According to r2SCAN+D3(BJ), Bi$_{5}$Sb$_{3}$Se$_{12}$ in Pm, #6 has a m$_{e}$* of 0.37 m₀.
At the PBEsol level, ordered Ba$_{0.5}$Sr$_{0.5}$ZrO$_{3}$ in Fm$\bar{3}$m, #225 shows a m$_{e}$* of 0.48 m₀.
At the PBE+D3(BJ) level, trigonal Se in P3221 (-1% uniaxial strain along [0001]) shows a m$_{e}$* of 0.11 m₀.
At the optB88-vdW level, ordered Cd$_{0.75}$Zn$_{0.25}$S in Cm, #8 (under uniaxial strain of -2.4% in the [100] direction) shows a m$_{e}$* of 0.13 m₀.
At the WC level, HgCd$_{2}$F$_{6}$ in P$\bar{3}$m1, #164 shows a m$_{e}$* of 0.38 m₀.
At the LDA level, VAsO$_{5}$ in P$\bar{1}$, #2 (under biaxial strain of +3% in the (001) plane, other dimensions fixed) (remark: doubtful) shows a m$_{e}$* of 4.41 m₀.
At the r2SCAN level, YScBN3 in Imm2 shows a m$_{e}$* of 0.43 m₀.
At the PBEsol level, AlGaInN$_{3}$ in Cm, #8 (-1.5% (001) biaxial strain) shows a m$_{e}$* of 0.16 m₀.